Simulation summary

GGA-PBEsol gives Al5Se8 (F-43m, #216) a N(E) within ~0.4 eV of EF of 0.437 states/eV per atom.

MS-PBEl gives Pt5Se8Te2 (P3m1) a N(E) within ~0.4 eV of EF of 0.300 states/eV per atom.

SG4 predicts that a lead-on-gallium substitution (Pb_Ga) in MgLaPd2Ga (I-4m2, #119) (1 out of 5) has a N(E) within ~0.4 eV of EF of 0.596 states/eV per atom.

GGA-PBEsol predicts that a ruthenium-on-platinum substitution (Ru_Pt) in L12 CrPt3 (1 out of 24) (remark: doubtful) has a N(E) within ~0.4 eV of EF of 1.027 states/eV per atom, a spin polarization ratio near the Fermi energy of 57.95 %, a net spin magnetization integrated over the cell of 19.85 Bohr magnetons and a highest spin magnetic moment among all atomic sites of 2.728 Bohr magnetons.

GGA-PBEsol predicts that Fe substituting for Al (site 2 of 5) in TiAl3 (I4/mmm) (4.17% Fe) has a N(E) within ~0.4 eV of EF of 0.451 states/eV per atom, a spin polarization ratio near the Fermi energy of 1.75 %, a net spin magnetization integrated over the cell of 1.749 Bohr magnetons and a highest spin magnetic moment among all atomic sites of 2.062 Bohr magnetons.

HSE gives TiMo2Mn (F-43m, #216) a N(E) within ~0.4 eV of EF of 0.672 states/eV per atom.

GGA-PBEsol predicts that Ti3AlIr4Co16 (P-43m) has a N(E) within ~0.4 eV of EF of 1.268 states/eV per atom, a spin polarization ratio near the Fermi energy of -53.93 %, a highest spin magnetic moment among all atomic sites of 1.479 Bohr magnetons and an energy of mixing ΔE_mix (reference states: TiIrCo4 and AlIrCo4, both in space group F-43m) of 1.575 meV per atom.

HSE03 predicts that AgAuIn4 (I422) (remark: doubtful) has a N(E) within ~0.4 eV of EF of 0.314 states/eV per atom.

optB86b-vdW gives MoPt3 (Pmmm, #47) a N(E) within ~0.4 eV of EF of 0.807 states/eV per atom.

GGA-PBEsol gives YZn12 (C2/m) a N(E) within ~0.4 eV of EF of 0.216 states/eV per atom.

r²SCAN predicts that a phosphorus-on-carbon substitution (P_C) in TaNbCN (P3m1, #156) (1 out of 9) has a N(E) within ~0.4 eV of EF of 0.493 states/eV per atom.

rMS-RPBEl gives neutral niobium on the molybdenum site (Nb_Mo) in ordered NbW0.5Mo0.5 (F-43m, #216) (simulation box of 32 atoms) a N(E) within ~0.4 eV of EF of 0.710 states/eV per atom.

HISS+SOC predicts that Nb5Rh (P2/m) has a N(E) within ~0.4 eV of EF of 0.628 states/eV per atom.

GGA-PBEsol gives an indium-on-magnesium substitution (In_Mg) (13-fold site) in Mg6YAg4 (P-6m2, #187) (1 out of 18) a N(E) within ~0.4 eV of EF of 0.433 states/eV per atom.

r²SCAN gives Ru substituting for Ir (site 2 of 2) in V3MnIr4 (Cmmm) (1 in 16) (remark: doubtful) a N(E) within ~0.4 eV of EF of 0.712 states/eV per atom, a spin polarization ratio near the Fermi energy of -23.91 %, a net spin magnetization integrated over the cell of 2.188 Bohr magnetons and a highest spin magnetic moment among all atomic sites of 3.314 Bohr magnetons.

r2SCAN-L predicts that AgGaTe2 (R3m, #160) has a N(E) within ~0.4 eV of EF of 0.258 states/eV per atom.